{"formula": "(110)-oriented zinc-blende ZnS surface", "sg": "F-43m", "case": "15.2 Å film", "xc": "DFT (PBE)", "remark": "doubtful: it includes the strain energy of another functional's geometry", "surface energy per unit area [J/m²]": 0.41}
{"formula": "MgTiN2", "sg": "Pnma", "case": "S substituting for N (next to 2 Mg and 3 Ti), 1 in 16", "xc": "DFT (PBEsol)", "calculated largest spacing between adjacent energy levels near the Fermi level [eV]": 0.665, "calculated occupied-unoccupied gap [eV]": 0.000}
{"formula": "Ba2ZrTiO6", "sg": "Fm-3m", "xc": "DFT (PBE)", "modulus of rigidity (Hill average) [GPa]": 97.47, "VRH-averaged elastic modulus E [GPa]": 242.1, "mixing energy relative to BaZrO3 and BaTiO3 in the Pm-3m structure [meV per atom]": -1.923, "Voigt-Reuss-Hill Poisson ratio ν_VRH": 0.242, "speed of sound (longitudinal, polycrystalline) [km/s]": 6.904, "polycrystalline shear wave velocity [km/s]": 4.030}
{"formula": "ScGeSbTe4", "sg": "R3m", "case": "Bi_Te center (next to 3 Sc), 1 in 16", "xc": "DFT-LDA", "remark": "doubtful", "density of electronic states g(E) within roughly 0.4 eV on either side of the Fermi level [states/eV per atom]": 0.175}